Simulation summary

At the rev-vdW-DF2 level, the band of the bend of OH bonded to Si and Zr (mixed with the Si-O stretch of OH bonded to Si; one mode per cell) at the reacting site after the step Zr-O-H* + Hf(NMe2)4 → Zr-O-Hf(NMe2)3* + HNMe2 (earlier: ZrCl4 binds at O-H and loses Cl as HCl, then H2O replaces the grafted group's Cl with OH, releasing HCl (three times)) on Q³ α-cristobalite SiO$_2$(101) surface (4.9 SiOH nm⁻²) (1.6 nm² supercell) (remark: not checked against measurements; the product may have lower forms) shows an I$_{IR}$ per cell (E ⊥ surface) of 7.9 km/mol.